Computed values

Q: What does DFT-LDA give for the intermediate state of parallel-stacked bilayer GaS midway between the AbbA BccB and AbbA CaaC configurations (registry given bottom first, anions in caps, symmetric dual-gate FET doping, electronic T = 300 K, frozen ions) (remark: not checked against measurements)?
A: The electronic free energy relative to AbbA BccB stacking with 3×10¹³ holes per cm² is 13.99 meV per unit cell, the electronic free energy relative to AbbA BccB stacking with 1×10¹³ holes per cm² is 13.60 meV per unit cell, the electronic free energy relative to AbbA BccB stacking with 0.3×10¹³ holes per cm² is 13.40 meV per unit cell, the electronic free energy relative to AbbA BccB stacking with no carriers is 13.30 meV per unit cell, the electronic free energy relative to AbbA BccB stacking with 0.3×10¹³ electrons per cm² is 13.33 meV per unit cell and the electronic free energy relative to AbbA BccB stacking with 1×10¹³ electrons per cm² is 13.38 meV per unit cell.